Calculated properties

At the r²SCAN level, NaSc3Ti6Ta4NS25 [P3] shows a calculated band gap of 0.0 eV.
According to HSE, W12Po2Se11S11 [P3, #143] has a calculated band gap of 1.0 eV.
At the r²SCAN level, La2IrAg [P2_1/m, #11] shows a calculated band gap of 0.0 eV.
According to r²SCAN+U, PbV2O7 [P21/c] has a calculated band gap of 2.7 eV.
At the HSEsol level, Al2GeO5 [C2/c] shows a calculated band gap of 6.4 eV.
At the HSE level, LiBe2BO4 [Pmn2_1, #31] shows a calculated band gap of 9.8 eV.
At the HSE level, Cu2ZnSnSe3S [P1, #1] shows a calculated band gap of 0.9 eV. In the lab, Cu2ZnSn(S0.25Se0.75)4 (alloy, kesterite, I-4) shows an optical gap of 1.1 eV (film, solar cell absorber, S/(S+Se) ratio by EDS, external quantum efficiency).
According to HSE, HgBeTe2 [I-42d, #122] has a calculated band gap of 1.8 eV.